First-principles data

crystal; space group; case; functional; remark; result
Mg12In3Ga; P4/mmm, no. 123; Al_Mg (site 4 of 5), site fraction 1/48; MACE-MPA-0 (machine-learned potential); -; substitution energy 0.3 eV
ScAu2AgGa2; P-3m1; (11-20) surface, 4.4 Å film; r2SCAN; -; DOS near EF (about ±0.2 eV) 0.572 states/eV per atom
La5LuO9; P3m1, no. 156; neutral V_O (site 8 of 9), 45-atom supercell; PBEsol; -; "mean outward relaxation of the nearest neighbours around the defect 0.063 Å; maximum atomic displacement in the host lattice 0.142 Å"
Sc4Zr; I4/m; -; r2SCAN; -; cell volume per atom 24 Å3/atom
Nb2Te; P4/nmm; neutral Nb-on-Te antisite, 24-atom cell, Te-rich; HSE06+D3(BJ); doubtful: it includes the strain energy of another functional's geometry; E_f 3.6 eV
Sc3SeS2; Immm; (001) surface, 16.7 Å film; MS-B86bl; -; workfunction 2.7 eV
TaV4Ga3; Immm, no. 71; -; r²SCAN+SOC; -; DOS near EF (about ±0.2 eV) 0.592 states/eV per atom
PdCu6; R-3m; Zn substituting for Cu (site 3 of 3), 1 in 24; rMS-RPBEl; doubtful: it includes the strain energy of another functional's geometry; substitution energy -0.4 eV
Cu2ZnIn2SeS4; Cm, no. 8; -; PBEsol; -; computed bandgap energy 0.0 eV
In2Te3; Cm, no. 8; As_Te (3-fold site), site fraction 1/21; PBEsol; doubtful; "total spin magnetic moment of the cell 0.370 μB; largest local magnetic moment (spin contribution) 0.033 μB"
ZrCuGaSe3; Cmcm, no. 63; -; r2SCAN; -; computed bandgap energy 0.6 eV
BaPdBiSb; P21/m, no. 11; neutral V_Pd, 32-atom supercell; PBEsol; -; "mean outward relaxation of the nearest neighbours around the defect -0.083 Å; maximum atomic displacement in the host lattice 0.110 Å"